Computed values

Formula; Case; Functional; Remark; Result
amorphous In-Ga-Zn oxide (In:Ga:Zn = 1:2:1); "Ga atom (bonded to 4 O; 2.49 Å from the defect) at interstitial H (charge +1; as a hydroxyl; nearest metals Zn at 2.3 Å, Ga at 2.5 Å, In at 2.7 Å, Zn at 2.8 Å and Ga at 3.0 Å)"; HSE06 on r2SCAN geometries; "such values missed their lab check; a learned potential made the glass; includes a lasting rearrangement of the glass"; quadrupole interaction constant C_Q of the ⁷¹Ga nucleus 20.3 MHz
decomposition of adsorbed CHCHCHCCCO to adsorbed CHCHCHCC and adsorbed CO on the Ru(10-11) surface; -; rev-vdW-DF2; not checked against measurements; reaction energy E_rxn, non-interacting separate adsorbates -0.93 eV
cyclo[CCH2CH2CHCHCH2CH2CH] adsorbed on Ir(111) precovered with 5.0 O per nm²; periodic surface cell of 1.61 square nanometres; RPBE//rev-vdW-DF2; the same calculation in rev-vdW-DF2 missed its lab check on clean surfaces; formation energy relative to CH4(g) and H2(g) 9.80 eV
O vacancy in low-density a-InGaZnO4 (density 5.24 g/cm³); mean of the values at the individual sites; DD-PBE0; "a learned potential made the glass; may be too deep; leaves out levels buried in the valence band, so may be too shallow"; occupied Kohn–Sham defect level relative to the CBM, q = 0 -2.80 eV